First-principles data

entrance-channel complex of the gas-phase HfCl4 + HOSiH2OSiH2OH → Hf(OSiH2OSiH2OH)Cl3 + HCl reaction, singlet; path: direct proton transfer from the second OH; second reactant: a molecular model of a pair of neighbouring silanols; surface modeled: silica / ωB97M-V//ωB97X-D3(BJ) (remark: not checked against measurements) / relative enthalpy ΔH at 298 K (isolated reactants taken as zero) -127.9 kJ/mol